DFT results

HSE06 on r2SCAN geometries predicts that InGaZnO4 (R3m) with Ta on 25% of the In sites (3.1×10²¹ cm⁻³) (crystal with Ga and Zn in separate layers, periodic array of neutral dopants, at the undoped r2SCAN lattice, no spin-orbit coupling) (remark: not checked against measurements) has a Fermi level above the conduction band edge (undoped host with as many electrons in jellium) of 2.116 eV. TASK on r2SCAN geometries predicts that phosphorus-doped 3C-SiC (F-43m) with [P_Si] = 4.5×10²⁰ cm⁻³ (0.926% of that sublattice) (periodically repeated neutral dopants, lattice constants fixed at the undoped r2SCAN values, no SOC) (remark: not checked against measurements) has a Fermi level above the conduction band edge (undoped host with as many electrons in jellium) of 0.325 eV.